r2SCAN+D3(BJ) predicts that a sheet of GaS in R3̄m, No. 166 (1 ML) has a mean distance to the nearest neighbour of 2.330 Å, a height between the outermost atoms of 4.577 Å and a lattice constant a of 3.583 Å.